Calculated properties

crystal & space group & method & remark & result \\
\hline
Ti$_{3}$Ru$_{2}$CoAl$_{3}$ & P-62m & optB88-vdW & - & electronic density of states near the Fermi level (within about 0.2 eV) 0.759 states/eV per atom \\
Sb$_{3}$GaSe$_{4}$Te$_{2}$ & Cm & PET-OMAD-S+D3(BJ) (machine-learned potential) & doubtful: this method may have relaxed the cell to another structure than the given one & volume per atom 25.0 Å^3/atom \\